At the LAK on r2SCAN+rVV10 geometries level, N-doped 2H-MoTe2 (P63/mmc) with 2.08% of Te sites substituted (5.4×10²⁰ cm⁻³) (periodically doped bulk layered solid, neutral dopants, cell held at the pristine r2SCAN+rVV10 size and shape, no spin-orbit interaction) (remark: not checked against measurements; its carriers are neither clearly free nor bound; the valence band edge is ill-defined) shows a computed mean energy of the minority-spin impurity band in the gap (above the valence band edge) of 0.34 eV, a computed bottom of the minority-spin impurity band in the gap (above the valence band edge) of 0.28 eV, a computed top of the minority-spin impurity band in the gap (above the valence band edge) of 0.40 eV, a filling of the minority-spin impurity band in the gap of 3 %, a share on N of the minority-spin impurity band in the gap of 8 % and a share on N's neighbors of the minority-spin impurity band in the gap of 13 %.

At the HSE06 on r2SCAN geometries level, carbon-doped GaAlAs2 (P-4m2) with [C_Ga] = 1.4×10²¹ cm⁻³ (12.5% of that sublattice) (non-SOC calculation, ordered alloy host at its undoped r2SCAN lattice constants, periodic neutral impurity array) (remark: not checked against measurements; its carriers are neither clearly free nor bound) shows a computed mean energy of the minority-spin impurity band in the gap (above the valence band edge) of 1.61 eV, a computed bottom of the minority-spin impurity band in the gap (above the valence band edge) of 0.89 eV, a computed top of the minority-spin impurity band in the gap (above the valence band edge) of 1.73 eV, a filling of the minority-spin impurity band in the gap of 25 %, a share on C of the minority-spin impurity band in the gap of 20 % and a share on C's neighbors of the minority-spin impurity band in the gap of 34 %.